DFT results

1. reaction GaH₂(NH₂)(g) → GaH₂(g) + NH₂(g): ωB97M-V//ωB97X-D3(BJ) (remark: not checked against measurements) bond dissociation energy at 0 K 3.96 eV
2. β-Si3N4(0001) with 6.0 F and 6.0 NH per nm², surface F atom (bonded to Hf of the adsorbate; accepting an H bond from N; 0.6 Å above the adsorbate-free surface's top heavy atom) beside reacted Hf(OMe)4 (turned into C4H12FHfO4 (with F from the slab, on Si)), adsorbate coverage of 0.67 per nm²: r2SCAN on r2SCAN+rVV10 geometries (remark: other products may be lower) ground-state partial charge on F from Bader analysis -0.76 e, Bader charge on core-ionised F, counting the hole's positive charge 0.00 e
3. vacancy-compensated ZB GaN (4.17% of cation sites and 4.17% of N sites vacant), Ga₄₆N₄₆ supercell, cell shape and volume relaxed to zero stress: r2SCAN+rVV10 unit-cell parameter a 4.502 angstrom
4. Al/Ta co-substituted rutile TiO₂ (1 Al and 1 Ta per 8 f.u., each replacing one Ti), lowest-energy config. found, (110) film strained to match IrO₂, s.g. Cm, ideal rutile axes a ≤ b: r2SCAN+rVV10 (remark: not checked against measurements; for one orientation of the dopants; from finite fields, so perhaps 2-3% low) electronic dielectric constant along a 5.78, b-axis optical permittivity 5.78, c-axis electronic dielectric constant 6.37
5. the reaction Al(dmap)(CH3)* → Al(CH3)* + dmap* on Ni(111), dmap: 1-dimethylamino-2-propoxide: harmonic transition-state theory on rev-vdW-DF2 (remark: this method missed its lab check on barriers) log10(k1/s⁻¹), forward step, T = 200 °C 3.9, log10(k1/s⁻¹), forward step, T = 300 °C 5.4, log10(k1/s⁻¹), forward step, T = 400 °C 6.5, 300 °C reverse rate constant per site at unit coverages, log10(k/s⁻¹) 7.7
6. ferroelectric LN (space group R3c, rhombohedral), tantalum interstitial defect (Taᵢ), at the chemical-potential limit giving the lowest formation energy, Δμ(Ta) = -2.05 eV (elemental reference): r2SCAN with HSE06 band edges (remark: a lower state may be missing; an unsure finite-size correction; the guest may have taken a host atom's site; not checked against measurements) formation energy E_f of the defect with charge +5 for a Fermi level at the top of the valence band -17.27 eV, formation energy for EF in the middle of the band gap -4.69 eV
7. wurtzite AlN with 8.33% Gd on the cation sublattice, (0001) film, +2% biaxial strain, Al₄₄Gd₄N₄₈ SQS cell, homogeneous polarization switching via the h-BN-like structure: DFT-PBEsol (remark: the same calculation in r2SCAN+rVV10 missed its lab check; real films switch at far lower fields) intrinsic coercive field from the maximum slope of the switching path, forward 24.6 MV/cm, ideal coercive field from the steepest point of the switching energy profile, backward 24.5 MV/cm
8. reaction C2H2* → 2 CH* on Ir(111) precovered with 7.8 CH per nm², lateral cell area: 1.03 nm²: optB88-vdW//rev-vdW-DF2 (remark: not checked against measurements) reaction energy with each species adsorbed separately -0.04 eV